Calculated properties

Calculations on InCu2TlSe4 [I-4] (share: 30) with HSE06 with 30% exact exchange yield a band gap by HSE06 with 30% exact exchange of 0.38 eV.